w-AlN, Pt at the Al position (Pt_Al), charge +1, spin 1, about C3v symmetry, nucleus: N with 3 Al at 1.94 Å and 1 Pt at 2.03 Å, 2.03 Å from the atom with the most spin by HSE → isotropic ¹⁴N hfcc 0.54 MHz, nitrogen-14 anisotropic hyperfine parameter (A∥ − a)/2 -1.07 MHz, CQ(¹⁴N) 4.87 MHz, electric field gradient asymmetry parameter 0.00, Voronoi atomic spin population ρ 0.032 electrons, Ns↑ − Ns↓ in the atom's PAW sphere 0.001 electrons
zincblende BN, Co at the B position (Co_B), charge +1, spin 1/2, about Cs symmetry, nucleus: N with 4 B at 1.54 to 1.57 Å, 3.97 Å from the atom with the most spin by HSE → isotropic ¹⁴N hfcc 4.17 MHz, nitrogen-14 anisotropic hyperfine parameter (A∥ − a)/2 0.91 MHz, CQ(¹⁴N) -0.30 MHz, electric field gradient asymmetry parameter 0.44, Voronoi atomic spin population ρ 0.013 electrons, Ns↑ − Ns↓ in the atom's PAW sphere 0.002 electrons
wurtzite GaN (P63mc), Ge on Ga's site next to Mn on Ga's site, charge +1, spin 2, about C1 symmetry, nucleus: N with 1 Mn at 1.92 Å and 3 Ga at 1.97 Å, 1.92 Å from the atom with the most spin by PBEsol on HSE06 geometries → isotropic ¹⁴N hfcc -2.10 MHz, nitrogen-14 anisotropic hyperfine parameter (A∥ − a)/2 -1.16 MHz, CQ(¹⁴N) 0.71 MHz, Voronoi atomic spin population ρ -0.007 electrons
β-Si3N4, Hf–vacancy defect pair (Hf_Si–v_N), charge 0, spin 1/2, on the N site with 3 Si at a mean 1.73 Å, about Cs symmetry, nucleus: N with 3 Si at 1.73 to 1.74 Å, 5.29 Å from the atom with the most spin, mean of 2 alike by PBEsol on HSE06 geometries → isotropic ¹⁴N hfcc 1.73 MHz, nitrogen-14 anisotropic hyperfine parameter (A∥ − a)/2 0.17 MHz, CQ(¹⁴N) -2.21 MHz, Voronoi atomic spin population ρ 0.003 electrons